{"compound": "Ge5SSeTe3", "space_group": "Cm", "method": "PBE0@PBE", "computed E_g (direct) [eV]": 1.491}
{"compound": "NbCrAlC", "space_group": "P-6m2", "method": "PET-OMat-S (machine-learned potential)", "remark": "without LO-TO splitting", "highest optical phonon frequency at Γ [cm⁻¹]": 622}